the nickel rhodium fluoride NiRhF6 (No. 148) ((0001) in-plane biaxial strain of +2.4%) was studied in sX-LDA, where its highest spin moment of any atom equals 1.849 Bohr magnetons.
the potassium thallium indium bromide KTl2InBr4 (No. 10) ((100) in-plane biaxial strain of -1.6%) was studied in r2SCAN, where its strain-induced change in total energy equals 0.889 meV per atom and its ⟨σ∥⟩ (tension positive) equals -0.244 GPa.